First-principles data

compound & functional & remark & interface separation energy [J/m^2] \\
\hline
A15 W (110)/AuI (001) interface & r²SCAN+rVV10 & this method failed a lab check: work of separation & 2.04 \\